- a-La2Si2O7, Fe substitutional on Si (FeSi), mean over sites: hybrid DFT (HSE06) (remark: this method missed its lab check; a learned potential made the glass) vertical level above valence band (charge +1 to 0) 2.92 eV, vertical level below conduction band (charge +1 to 0) 3.01 eV, vertical level above valence band (charge 0 to -1) 3.21 eV, vertical level below conduction band (charge 0 to -1) 2.62 eV, vertical level above valence band (charge -1 to 0) 0.29 eV, vertical level below conduction band (charge -1 to 0) 5.56 eV
- a-InGaZnO4, electrons trapped by the film itself, mean over sites: hybrid DFT (HSE06) (remark: this method missed its lab check; a learned potential made the glass; only 1 of 6 sites gave a value) vertical level above valence band (charge -1 to 0) 2.34 eV, vertical level below conduction band (charge -1 to 0) 0.43 eV, vertical level above valence band (charge -1 to -2) 3.61 eV, vertical level below conduction band (charge -1 to -2) -0.84 eV, vertical level above valence band (charge -2 to -1) 2.22 eV, vertical level below conduction band (charge -2 to -1) 0.55 eV
- a-HfSiO4, C substitutional on O (CO), mean over sites: hybrid DFT (HSE06) (remark: this method missed its lab check; a learned potential made the glass) vertical level above valence band (charge -2 to -1) 2.27 eV, vertical level below conduction band (charge -2 to -1) 3.67 eV
- a-Si2N2O, vanadium substitutional on Si, mean over sites: hybrid DFT (HSE06) (remark: this method missed its lab check in oxides; a learned potential made the glass; only 2 of 6 sites gave a value) vertical level above valence band (charge 0 to +1) 0.28 eV, vertical level below conduction band (charge 0 to +1) 4.59 eV
- a-Si4N2O5, Al substitutional on Si (AlSi), mean over sites: hybrid DFT (HSE06) (remark: this method missed its lab check in oxides; a learned potential made the glass; HSE06 spreads holes too much in silica; only 1 of 6 sites gave a value) vertical level above valence band (charge -1 to 0) 0.23 eV, vertical level below conduction band (charge -1 to 0) 5.47 eV
- a-Ta2O5, interstitial Cu atom (Cu_i), mean over sites: hybrid DFT (HSE06) (remark: this method missed its lab check; a learned potential made the glass) vertical level above valence band (charge +3 to +2) 1.89 eV, vertical level below conduction band (charge +3 to +2) 2.99 eV, vertical level above valence band (charge +2 to +1) 3.82 eV, vertical level below conduction band (charge +2 to +1) 1.06 eV, vertical level above valence band (charge +1 to +2) 0.99 eV, vertical level below conduction band (charge +1 to +2) 3.89 eV
- a-AlN, interstitial C atom (C_i), mean over sites: hybrid DFT (HSE06) (remark: this method missed its lab check in oxides; a learned potential made the glass) vertical level above valence band (charge +3 to +2) 1.42 eV, vertical level below conduction band (charge +3 to +2) 2.14 eV, vertical level above valence band (charge +2 to +1) 3.06 eV, vertical level below conduction band (charge +2 to +1) 0.46 eV, vertical level above valence band (charge +1 to +2) 0.38 eV, vertical level below conduction band (charge +1 to +2) 3.14 eV
- a-TiO2, Ca substitutional on Ti (CaTi), mean over sites: hybrid DFT (HSE06) (remark: this method missed its lab check; a learned potential made the glass) vertical level above valence band (charge -1 to -2) 2.92 eV, vertical level below conduction band (charge -1 to -2) 1.33 eV
- a-Al2O3, interstitial Pt atom (Pt_i), mean over sites: hybrid DFT (HSE06) (remark: this method missed its lab check; a learned potential made the glass) vertical level above valence band (charge +3 to +2) 2.03 eV, vertical level below conduction band (charge +3 to +2) 3.43 eV, vertical level above valence band (charge +2 to +1) 4.57 eV, vertical level below conduction band (charge +2 to +1) 0.89 eV, vertical level above valence band (charge +1 to +2) 0.11 eV, vertical level below conduction band (charge +1 to +2) 5.35 eV
- a-Hf2Si2N2O5, Al substitutional on Hf (AlHf), mean over sites: hybrid DFT (HSE06) (remark: this method missed its lab check in oxides; a learned potential made the glass; only 3 of 6 sites gave a value) vertical level above valence band (charge 0 to -1) 2.08 eV, vertical level below conduction band (charge 0 to -1) 2.33 eV
- a-TeO2, O-site vacancy (VO), mean over sites: hybrid DFT (HSE06) (remark: this method missed its lab check; a learned potential made the glass) vertical level above valence band (charge +1 to +2) 0.37 eV, vertical level below conduction band (charge +1 to +2) 3.55 eV, vertical level above valence band (charge +1 to 0) 2.96 eV, vertical level below conduction band (charge +1 to 0) 0.96 eV, vertical level above valence band (charge 0 to +1) 0.68 eV, vertical level below conduction band (charge 0 to +1) 3.24 eV
- a-Si3N4, S substitutional on N (SN), mean over sites: hybrid DFT (HSE06) (remark: this method missed its lab check in oxides; a learned potential made the glass; only 2 of 6 sites gave a value) vertical level above valence band (charge +2 to +1) 1.33 eV, vertical level below conduction band (charge +2 to +1) 2.83 eV, vertical level above valence band (charge -1 to 0) 1.55 eV, vertical level below conduction band (charge -1 to 0) 2.46 eV